Computed values

Calculations on a 2 QL α-In₂Se₃ film (octahedral sides out, tetrahedral sides in) sheared from AcBbA BcCaB to AcBbA CaAbC stacking order (with +2% biaxial strain applied, stacking notation starts at the bottom, capitals mark anions) with LDA (remark: not checked against measurements; a layer's own planes slip at some shifts, so it may keep its form only by symmetry; a change to the β form may be easier than sliding) yield a barrier height along the sliding path of 25.73 meV per unit cell and a barrier height per unit area along the sliding path of 1.801 meV Å⁻².